## Co4AgAl5 (110) surface (P4/mmm), 6.0 Å slab
hybrid DFT (HSE06) results
workfunction: 4.6 eV

## BaYCu2Ge2 (P-3m1), neutral antisite Ba on the Y sublattice, periodic cell with 24 atoms
mBEEF results
electronic density of states near the Fermi level (within about 0.4 eV): 0.559 states/eV per atom

## Fe6Ga (0001) surface (R-3m), 17.1 Å slab
r2SCAN+rVV10 results
net spin moment: 2.3 Bohr magnetons per atom

## ZrCuGe (001) surface (P4/nmm), 6.7 Å slab
DFT (PBEsol) results
E_surf: 2.1 J/m2

## cubic ZrC
rev-vdW-DF2 results
electronic density of states near the Fermi level (within about 0.4 eV): 0.159 states/eV per atom

## Ti4Zr2Co5Rh (I4/mmm)
DFT (r2SCAN) results
remark: doubtful: it includes the strain energy of another functional's geometry
mixing energy relative to Ti2ZrCo3 and Ti2ZrRh3 in the P4/mmm structure: 10.14 meV per atom

## InAl2N2As (Cm), neutral N-on-As antisite (next to 3 Al and 1 In), 36-atom cell
hybrid DFT (HSE06) results
electronic density of states near the Fermi level (within about 0.4 eV): 0.038 states/eV per atom

## ordered Y3Sc0.5Al0.5N4 (P2/m), neutral antisite Sc on the Y sublattice (site 4 of 4), periodic cell with 32 atoms
DFT (r2SCAN) results
avg. 1NN radial relaxation around the defect (+ outward, − inward): -0.056 angstrom
largest displacement magnitude among host-lattice atoms: 0.057 angstrom